Formula, Space group, System, Theory, Result
Ta2MoSe4Te2, P3m1, "Sb substituting for Te (Sb_Te) (site 2 of 2), substitution level 1/8", r²SCAN+rVV10, lattice constant a 3.467 Å; lattice constant c 20.73 Å; mean distance from the doped site to its 3 nearest neighbours 2.770 Å; change in volume per atom -0.299 %
Zn2ZrGe2 (100) surface, Cmcm, 7.6 Å thick film, PET-OMAD-S (machine-learned potential), surface energy 1.4 J/m2
InGa3P2As2, Amm2, "neutral interstitial Li (Li_i), 32 atoms per supercell", r2SCAN, largest shift of a host atom 0.092 Å
ThSe2Cl2, C2/m, "atomically thin sheet, 3 ML", MGGAC, ionization potential 6.4 eV